First-principles data

| Formula | Space group | Case | Theory | Result | lab value |
|---|---|---|---|---|---|
| SnGe$_{4}$SSe$_{4}$ | C2/m | +0.5% (001) biaxial strain | DFT (PBEsol) | lattice constant a 13.18 angstrom; b-axis lattice constant 3.971 angstrom; lattice constant c 9.679 angstrom; density 5.703 g cm⁻³; average nearest-neighbor distance 2.736 angstrom; minimum distance from Sn to its nearest neighbors 2.877 angstrom | - |
| BaCaTi2O6 | Fm-3m | - | PBE0 | computed electronic band gap 3.97 eV | - |
| AsSe | Fm-3m | - | DFT (PBE) | density 5.841 g cm⁻³; average nearest-neighbor distance 2.797 angstrom; lattice constant a 5.593 angstrom; mean Se-site bond distance (CN = 6) 2.797 angstrom | AsSe (monoclinic, P21/c): density = 4.811 g/cm³ |
| Ge$_{3}$C | P6$_{3}$mc | - | PET-OMat-S (machine-learned potential) | Hill-averaged shear modulus G$_{H}$ 42.13 GPa; E$_{Hill}$ 107.9 GPa; elastic stiffness c11 127.0 GPa; elastic stiffness c12 51.19 GPa; elastic stiffness c13 53.50 GPa; elastic stiffness c33 175.3 GPa | - |